Simulation summary

ScMgPd2Al2 in No. 164 by DFT-r2SCAN -> mean Bader basin volume (Sc) 11.4 Å³, mean Bader basin volume (Mg) 5.6 Å³, mean Bader basin volume (Pd) 30.0 Å³, mean Bader basin volume (Al) 11.9 Å³
KCrSnO4 in No. 6 by DFT-HSE06 -> sizes of the largest moments within atomic spheres (Cr) 2.50 μB
Mg6NiBi2 in No. 189 by DFT-r2SCAN -> absorption of a small sphere in water (400 to 700 nm) 10 μm²/μm³, absorption of a small sphere in water (700 to 1350 nm) 2.9 μm²/μm³
TlCe4S8 in No. 12 by r²SCAN+rVV10 -> spin polarisation of current 100 %
RbMgAlF6 in No. 74 by DFT-HSE06 -> computed band gap 8.90 eV
Cs2Ba(SeO3)2 in R-3m by DFT-HSE06 -> computed band gap 5.59 eV
RuRh2Pt9 in P4/mmm by DFT-r2SCAN -> net magnetic moment 0.00 μB/atom
Ti3NiRh2GaAl2 in No. 38 by DFT-r2SCAN -> elastic constant (C44) 78.9 GPa, elastic constant (C55) 93.7 GPa, elastic constant (C66) 92.5 GPa